Calculated properties

When a nitrogen substitutional on sulfur (NS) in zinc blende ZnS (net spin 1 μB at charge +2 and 0 μB at charge +1) is calculated with HSE06 (remark: it has rearranged away from the named sites; from an extrapolated curve; such barriers missed their lab check, and real ones can be far lower), the Marcus capture barrier (electron capture at charge +2) is 1.71 eV and the Marcus capture barrier (hole capture at charge +1) is 0.18 eV.
When Cr on La's site in hexagonal La2O3 in P-3m1 (net spin 2 μB at charge +1 and 3 μB at charge 0) is calculated with r²SCAN (remark: such barriers missed their lab check, and real ones can be far lower), the Marcus capture barrier (electron capture at charge +1) is 0.02 eV.
We ran DD-r²SCAN on a nitrogen substitutional on arsenic paired with the arsenic vacancy (NAs–VAs) in ZB gallium monoarsenide (net spin 1 μB at charge 0 and 0 μB at charge -1, in a metastable form at charge 0) (remark: one charge is never the lowest (negative U); one vibration describes it poorly; from an extrapolated curve; such barriers missed their lab check, and real ones can be far lower) and found that its Marcus capture barrier (electron capture at charge 0) is 0.00 eV, its classical capture barrier from the configuration-coordinate curves (hole capture at charge -1) is 0.05 eV and its Marcus capture barrier (hole capture at charge -1) is 0.01 eV.
When a boron substitutional on gallium paired with a lithium substitutional on gallium (BGa–LiGa) in α-gallium mononitride (net spin 1 μB at charge +1 and 0 μB at charge 0, in a metastable form at charge +1) is calculated with r²SCAN (remark: the same atoms are lower as another defect; the spin is unsure; one charge would lose its carrier to a band; from an extrapolated curve; such barriers missed their lab check, and real ones can be far lower), the Marcus capture barrier (hole capture at charge 0) is 0.10 eV.